Simulation summary

The reaction HfCp(NMe2)3 → Hf(C5H5)(NMe2)2* + NMe2* (HfCp(NMe2)3 = (cyclopentadienyl)tris(dimethylamido)hafnium) at a full inhibitor layer of isopropanol (bound by iPrOH → C3H7O* + ½ H2; 3.4 per nm²), less one molecule per cell, on bare Cu(111) (1.48 nm² cell, gas at 10 Pa) was studied in transition-state theory on r2SCAN+rVV10 (remark: not checked against measurements; a lower path may exist; the inhibitors move aside, over an unknown barrier; with estimated vibrations), where its log10 of the attempt frequency for reaction from the adsorbed state in s⁻¹ at 250 °C equals 9.8 and its log10 of the surface reaction rate constant relative to the adsorbed state, k in s⁻¹, T = 250 °C equals -13.6. Within transition-state theory on r2SCAN+rVV10, the reaction MoO2Cl2 → MoO2Cl* + Cl* at a full inhibitor layer of butanethiol (bound by BuSH → C4H9S* + ½ H2; 6.1 per nm²), less one molecule per cell, on clean tungsten (110) surface (1.48 nm² supercell, gas pressure 10 Pa) (remark: not checked against measurements; from a constrained structure, not a true saddle; the adsorbed precursor is ionized, so this holds only at about one per cell; the inhibitors move aside, over an unknown barrier; the reference layer relaxed to a lower form; the top may be a constrained point on the way into the layer; with estimated vibrations) is found to have a log10 of the attempt frequency for reaction from the adsorbed state in s⁻¹ at 400 °C of 12.2 and a log10 of the surface reaction rate constant relative to the adsorbed state, k in s⁻¹, T = 400 °C of 10.4. Within transition-state theory on r2SCAN+rVV10, the reaction Ge-H* + RuO4 → Ge-(RuO4·H)* on Si0.5Ge0.5(100)-(2×1), with one H on each dimer atom (1.22 nm² cell, gas at 10 Pa) (remark: this method missed its lab check on sticking probabilities; a lower, reacted state exists; one random arrangement of the alloy; with estimated vibrations) is found to have a log10 of the attempt frequency for reaction from the adsorbed state in s⁻¹ at 250 °C of 12.2 and a log10 of the surface reaction rate constant relative to the adsorbed state, k in s⁻¹, T = 250 °C of 11.6. The reaction [C6H5N]H* + Ru(EtCp)2 → [C6H5N]Ru(EtCp)* + EtCpH (Ru(EtCp)2 = bis(ethylcyclopentadienyl)ruthenium) at a full inhibitor layer of aniline (bound by aniline + OH* → C6H6N* + H2O; 4.9 per nm²), less one molecule per cell, on wurtzite ZnO(0001) surface hydroxylated with 5.6 OH/nm² at bridging sites (1.44 nm² supercell, gas pressure 10 Pa) was studied in transition-state theory on r2SCAN+rVV10 (remark: not checked against measurements; from a constrained structure, not a true saddle; the polar slab has an unscreened field; with estimated vibrations), where its log10 of the attempt frequency for reaction from the adsorbed state in s⁻¹ at 250 °C equals 13.6 and its log10 of the surface reaction rate constant relative to the adsorbed state, k in s⁻¹, T = 250 °C equals -47.9. The reaction HfCp(OMe)3 → Hf(C5H5)(OMe)2* + OMe* (HfCp(OMe)3 = (cyclopentadienyl)trimethoxohafnium) on Ru(0001) surface covered by disordered RuO₂ with 3.8 OH/nm² (Ru native-oxide model) (1.57 nm² supercell, gas pressure 10 Pa) was studied in transition-state theory on r2SCAN+rVV10 (remark: this method missed its lab check on sticking probabilities; includes a change of the surface's moments; includes a rearrangement of the surface; one patch of a glass that a learned potential made; the saddle may be that of another motion; with estimated vibrations), where its log10 of the attempt frequency for reaction from the adsorbed state in s⁻¹ at 250 °C equals 12.5 and its log10 of the surface reaction rate constant relative to the adsorbed state, k in s⁻¹, T = 250 °C equals -3.2. The reaction Ru(cymene)(chd) → Ru(chd)* + cymene* (Ru(cymene)(chd) = (1,3-cyclohexadiene)(p-cymene)ruthenium) at a full inhibitor layer of acetic acid (bound by AcOH → C2H3O2* + ½ H2; 5.6 per nm²) on clean TiN(100) surface (1.78 nm² supercell, gas pressure 10 Pa) was studied in transition-state theory on r2SCAN+rVV10 (remark: not checked against measurements; a surface atom is drawn up, over an unknown barrier; from a constrained structure, not a true saddle; its electronic state is in doubt; the inhibitors move aside, over an unknown barrier; with estimated vibrations), where its log10 of the attempt frequency for reaction from the adsorbed state in s⁻¹ at 250 °C equals 12.6 and its log10 of the surface reaction rate constant relative to the adsorbed state, k in s⁻¹, T = 250 °C equals -46.1. Within transition-state theory on r2SCAN+rVV10, the reaction O-[C2H6ClSi]* + HfCl4 → O-HfCl3* + [C2H6ClSi]Cl at a full inhibitor layer of dichlorodimethylsilane (bound by SiMe2Cl2 + H* → SiC2H6Cl* + HCl; 3.3 per nm²) on amorphous HfO2 with 6.7 OH per nm² (1.19 nm² cell, gas at 10 Pa) (remark: not checked against measurements; from a constrained structure, not a true saddle; one patch of a glass that a learned potential made; with estimated vibrations) is found to have a log10 of the attempt frequency for reaction from the adsorbed state in s⁻¹ at 250 °C of 13.1 and a log10 of the surface reaction rate constant relative to the adsorbed state, k in s⁻¹, T = 250 °C of -9.8. Within transition-state theory on r2SCAN+rVV10, the reaction [C2H5O]* + MoCl5 → Cl* + [C2H5O]MoCl4* at a full inhibitor layer of ethanol (bound by EtOH → C2H5O* + ½ H2; 5.4 per nm²) on clean cobalt (0001) surface (1.47 nm² supercell, gas pressure 10 Pa) (remark: not checked against measurements; from a constrained structure, not a true saddle; the adsorbed precursor is ionized, so this holds only at about one per cell; the rate leaves out the wait in a deeper state, so may be far too fast; the top may be a constrained point on the way into the layer; with estimated vibrations) is found to have a log10 of the attempt frequency for reaction from the adsorbed state in s⁻¹ at 400 °C of 12.2 and a log10 of the surface reaction rate constant relative to the adsorbed state, k in s⁻¹, T = 400 °C of 8.8.